DFT-LDA gives K2Na2PBr in No. 99 a formation energy of -0.93 eV per atom. GGA-PBEsol predicts that TiAlRu2 in No. 123 has a formation energy of -0.73 eV per atom. GGA-PBE gives CsInZr2O6 in No. 123 a formation energy of -2.35 eV per atom. GGA-PBE predicts that TaWTiN3 in No. 189 (remark: doubtful: it includes the strain energy of another functional's geometry) has a formation energy of -1.24 eV per atom.